crystal  system  functional  remark  result
amorphous InGaZnO4  In atom (bonded to 4 O; to 5 O without the defect; 2.45 Å from the defect) at an O vacancy holding one H (charge -1; as H on metal; the missing O was bonded to 3 In and 1 Zn; nearest metals In at 2.1 Å, Zn at 2.3 Å, In at 2.5 Å, In at 2.8 Å and Ga at 3.0 Å)  HSE06 on r2SCAN geometries  such values missed their lab check, which had only other elements; a learned potential made the glass; it may ionize in a larger cell; metals trap two of the electrons, and in HSE06 such forms are almost never as stable as charge +1; includes a lasting rearrangement of the glass  ¹¹⁵In quadrupolar coupling constant C_Q -268 MHz
amorphous In2O3 (a-In2O3)  In atom (bonded to 6 O; 3.44 Å from the defect) at interstitial H (charge -1; as H on metal; nearest metals In at 1.9 Å, In at 1.9 Å, In at 2.7 Å, In at 2.7 Å and In at 3.4 Å)  HSE06 on r2SCAN geometries  such values missed their lab check, which had only other elements; a learned potential made the glass; usually not the lowest form at this charge; includes a lasting rearrangement of the glass  ¹¹⁵In quadrupolar coupling constant C_Q -151 MHz
non-crystalline In–Ga–Zn oxide with [In]:[Ga]:[Zn] = 4:2:3  In atom (bonded to 5 O; 2.63 Å from the defect) at interstitial H (charge +1; as a hydroxyl; nearest metals In at 2.6 Å, In at 2.6 Å, In at 2.7 Å, Ga at 2.8 Å and In at 3.0 Å)  DFT (r2SCAN)  such values missed their lab check, which had only other elements; a learned potential made the glass; the sign means little, as η is near 1  ¹¹⁵In quadrupolar coupling constant C_Q 233 MHz; ηQ 0.94
non-crystalline In–Ga–Zn oxide with [In]:[Ga]:[Zn] = 3:1:2  In atom (bonded to 6 O; 3.95 Å from the defect) at interstitial H (charge -1; as a hydroxyl; nearest metals In at 2.3 Å, In at 2.4 Å, In at 2.4 Å, In at 2.8 Å and In at 2.9 Å)  LAK on r2SCAN geometries  such values missed their lab check, which had only other elements; a learned potential made the glass; it may ionize in a larger cell; metals trap two of the electrons, and in HSE06 such forms are almost never as stable as charge +1  ¹¹⁵In quadrupolar coupling constant C_Q -230 MHz
non-crystalline In–Ga–Zn oxide with [In]:[Ga]:[Zn] = 10:1:1  In atom (bonded to 5 O; 2.70 Å from the defect) at an O vacancy (charge 0; the missing O was bonded to 4 In; nearest metals In at 1.7 Å, In at 2.3 Å, In at 2.6 Å, In at 2.7 Å and Ga at 3.4 Å)  HSE06 on r2SCAN geometries  such values missed their lab check, which had only other elements; a learned potential made the glass; it may ionize in a larger cell  ¹¹⁵In quadrupolar coupling constant C_Q 383 MHz
amorphous In-Ga oxide (In:Ga = 3:1)  In atom (bonded to 5 O; to 6 O without the defect; 2.65 Å from the defect) at an O vacancy (charge 0; the missing O was bonded to 2 In and 2 Ga; nearest metals Ga at 1.8 Å, In at 1.9 Å, Ga at 2.2 Å, In at 2.7 Å and Ga at 3.3 Å)  DFT (r2SCAN)  such values missed their lab check, which had only other elements; a learned potential made the glass; it may ionize in a larger cell  ¹¹⁵In quadrupolar coupling constant C_Q 264 MHz; ηQ 0.78
amorphous In-Ga-Zn oxide (In:Ga:Zn = 2:2:1)  In atom (bonded to 6 O; 3.80 Å from the defect) at interstitial H (charge -1; as H on metal; nearest metals In at 1.9 Å, In at 2.0 Å, In at 2.8 Å, In at 3.1 Å and In at 3.4 Å)  HSE06 on r2SCAN geometries  such values missed their lab check, which had only other elements; a learned potential made the glass; usually not the lowest form at this charge  ¹¹⁵In quadrupolar coupling constant C_Q -189 MHz